DFT results

HSE06 run on dicopper tin trisulfide (Fdd2), (010)-oriented surface, 11.4 Å slab finished: calculated direct gap Eg,dir = 0.969 eV
sX-LDA run on BaSrBiAt (R3m), (11-20)-oriented surface, 5.0 Å slab finished: calculated direct gap Eg,dir = 1.119 eV